When the etch step (*N)3Si(NH2) + HF(g) → (*N)2SiF(NH2) + *NH (HF breaking the Si-N back bond) on amorphous Si3N4 substrate covered with NH2 at 4.3 per nm² and NH at 4.3 per nm² (surface Si with pre-reaction bonds to N of 1.72, 1.75, 1.77 and 1.77 Å, of which the 1.77 Å one breaks, lateral cell area 1.16 nm²) is calculated with r²SCAN+rVV10 (remark: not checked against measurements; its edge-sharing tetrahedra may be unusually reactive; one patch of a glass that a learned potential made; one site of one small amorphous model; the surface is metastable, as it has a lower form), the product energy relative to the separated reactants is -1.22 eV.

When the HfSi(210) surface reaction CH2C* → CHC* + H* (Si-terminated slab, cell edges b < c < a) is calculated with optB88-vdW//rev-vdW-DF2 (remark: not checked against measurements), the reaction energy with each species adsorbed separately is 0.65 eV.

We ran optB88-vdW//rev-vdW-DF2 on CHCCHCHC* → CCHCHC* + CH* on Ru(10-11) (remark: not checked against measurements) and found that its reaction energy with each species adsorbed separately is -0.90 eV.

When the dissociation step *CHCHCHCH → *CHCHCH + *CH on the (100) facet of TiN terminated by both N and Ti is calculated with rev-vdW-DF2 (remark: not checked against measurements), the reaction energy with each species adsorbed separately is 1.41 eV.

We ran r²SCAN on r²SCAN+rVV10 geometries on the reaction Si-O + HCl → Si-Cl + H-O of one molecule with one Si-O bond in SiO2 with an amorphous structure (single 1.62 Å bond picked for low TS energy, attacked Si 4-fold coordinated by O, leaving O 2-fold coordinated by Si, bond angle at that O 128°) (remark: the same calculation in r2SCAN+rVV10 missed its lab check on reaction energies; a learned potential made the glass) and found that its reaction energy relative to the gas-phase molecule and the pristine glass (negative = exothermic) is 0.85 eV.

When the dissociation of adsorbed SiH2Cl into adsorbed SiH2 and adsorbed Cl on the Ru/Si-terminated (110) surface of CsCl-type RuSi is calculated with RPBE//rev-vdW-DF2 (remark: not checked against measurements), the reaction energy with each species adsorbed separately is 0.80 eV.

When Cl loss from cyclic CH(SiCl3)CHCHCHCH* to cyclic CH(SiCl2)CHCHCHCH* and adsorbed Cl on Si-terminated CoSi2(111) is calculated with r²SCAN+rVV10//rev-vdW-DF2 (remark: not checked against measurements), the reaction energy with each species adsorbed separately is -1.06 eV.

When the Langmuir–Hinshelwood step HF* + O* → OH* + F* on the (110) surface of Mo precovered with 6.2 O per nm² (slab cell with a surface area of 1.12 nm²) is calculated with rev-vdW-DF2 (remark: not checked against measurements), the reaction energy with each species adsorbed separately is -0.64 eV.

We ran r²SCAN+rVV10//rev-vdW-DF2 on the reaction Ir(acac)(CO)2* → Ir(CO)2* + acac* on Ir(211) (acac: acetylacetonate) (remark: this method puts whole depositions too far uphill) and found that its reaction energy with each species adsorbed separately is -0.69 eV.

We ran ωB97M-V//r²SCAN+rVV10 on the reaction Mg (adatom) + Ga (top layer) → Mg (top layer) + Ga (adatom) (an adatom's exchange into the top layer) on clean GaN(10-10) (1.32 nm² cell) (remark: not checked against measurements) and found that its ΔrE is -1.12 eV.

We ran optB88-vdW//rev-vdW-DF2 on the reaction Al(CH3)2(Cp)* → Al(CH3)2* + (Cp)* on Al/Co-terminated CoAl(110) (remark: this method puts whole depositions too far uphill) and found that its reaction energy with each species adsorbed separately is -0.73 eV.

We ran rev-vdW-DF2 on the splitting of surface-bound RhCl into adsorbed rhodium and chlorine atoms on Rh(111) (remark: this method puts whole depositions too far uphill) and found that its reaction energy with each species adsorbed separately is -0.02 eV.

When the reaction Al(Me-amd)(C2H5)* → Al(C2H5)* + Me-amd* on Al-terminated RuAl(100) (Me-amd: N,N'-dimethylacetamidinate) is calculated with RPBE//rev-vdW-DF2 (remark: this method puts whole depositions too far uphill), the reaction energy with each species adsorbed separately is 0.07 eV.

We ran HSE06-D3(BJ)//r²SCAN+rVV10 on the reaction Si-H* + aniline → Si-NHPh* + H2 on Si(100)-(2×1), with one H on each dimer atom (1.18 nm² cell) (remark: not checked against measurements) and found that its ΔEr for forming the adsorbed products from the non-interacting reactants is -0.46 eV, its reaction energy from the separated reactants to the separated products is -0.38 eV and its desorption energy of the gaseous by-product is 0.09 eV.

When C2H5(ads) → C2H4(ads) + H(ads) on Al-terminated θ-phase CuAl2(001) is calculated with optB88-vdW//rev-vdW-DF2 (remark: not checked against measurements), the reaction energy with each species adsorbed separately is 0.17 eV.

When the reaction Al(dmap)* → Al* + dmap* on Ni(111) (dmap: 1-dimethylamino-2-propoxide) is calculated with RPBE//rev-vdW-DF2 (remark: this method puts whole depositions too far uphill), the reaction energy with each species adsorbed separately is 2.11 eV.

When the reaction PH2* → PH* + H* (decomposition of an adsorbed fragment; the group's H moves to a surface Si atom that is two bonds from its site, and its P atom bonds to a surface Si atom that is two bonds from its site) at the two atoms of one dimer (Si-PH2 and Ge-H) on otherwise clean Si(001)-2×1 (2.36 nm² cell) is calculated with HSE06-D3(BJ)//r²SCAN+rVV10 (remark: not checked against measurements; a bare dimer is flat rather than buckled in some state), the ΔrE is -0.24 eV and the ΔEr (product at best site found) is -0.52 eV.

We ran rev-vdW-DF2 on r²SCAN+rVV10 geometries on the reaction Ga-O + H2 → Ga-H + H-O of one molecule with one Ga-O bond in InGaZnO4 with an amorphous structure (at one 1.86 Å bond picked as typical, with the attacked Ga bonded to 4 O, and the leaving O to 2 Ga, 1 Zn and 1 In at angles of 83°, 98° and 116° to the bond) (remark: the same calculation in r2SCAN+rVV10 missed its lab check on reaction energies; a learned potential made the glass; other bonds change too; the search is unsure in glasses with a metal; reducing the cations instead may be far more favourable; the attacked bond doesn't fully break) and found that its reaction energy relative to the gas-phase molecule and the pristine glass (negative = exothermic) is 0.68 eV.

We ran ωB97M-V//r²SCAN+rVV10 on the reaction SiMe2(NMe2)2 → SiMe2(NMe2)* + NMe2* (SiMe2(NMe2)2 = bis(dimethylamino)dimethylsilane) on a-TiO2 with an OH site density of 4.1 sites/nm² (in-plane cell area 1.46 nm²) (remark: not checked against measurements; one patch of a glass that a learned potential made) and found that its ΔE_rxn (separated reactants → adsorbed products, surface annealed) is -1.42 eV.

When the reaction Al(Me-amd)* → Al* + Me-amd* on Al/Ir-terminated IrAl(110) (Me-amd: N,N'-dimethylacetamidinate) is calculated with rev-vdW-DF2 (remark: this method puts whole depositions too far uphill), the reaction energy with each species adsorbed separately is 0.90 eV.

We ran rev-vdW-DF2//r²SCAN+rVV10 on the etch step *WCl + *Cl → WCl2(g) (the W is an adatom, and takes Cl from the terrace) on W(110) with 0.9×10¹⁴ Cl/cm² on its terrace (1.13 nm² slab cell) (remark: not checked against measurements; the open-shell product is less sure) and found that its reaction energy with the separated products as the final state is 6.96 eV and its product desorption energy is 7.06 eV.

When the reaction Hf(N(CH3)2)(NH2)* → Hf(HN(CH3)2)(NH)* on Hf/N-terminated HfN(100) is calculated with optB88-vdW//rev-vdW-DF2 (remark: this method puts whole depositions too far uphill; the program warned about an electronic state), the reaction energy with each species adsorbed separately is 1.20 eV.

When CH3CH2O* dissociation to CH3CHO* + H* at the (111) surface of copper is calculated with rev-vdW-DF2 (remark: not checked against measurements), the reaction energy with each species adsorbed separately is 0.69 eV.

When CH3CHCHC* → CH2CHCHC* + H* on the Al-terminated Al3Ti(110) surface is calculated with rev-vdW-DF2 (remark: not checked against measurements), the reaction energy with each species adsorbed separately is 0.30 eV.